Calculated properties

Calculations on one impact of a neutral 35 eV Ar atom on (100)-oriented Si slab with a 2×1 reconstruction and every dimer atom singly terminated by Cl (incident along the normal, aimed at a point 0.1 Å from the highest Si atom, on a line that passes 0.75 Å from Cl 1.9 Å above the top and 0.10 Å from Si at the top, slab at 0 K) with DFT-r2SCAN (remark: not checked against measurements; one trajectory, not a mean) yield a net energy change of the relaxed slab plus any departed species at rest, relative to the pristine slab and the free projectile of 4.81 eV.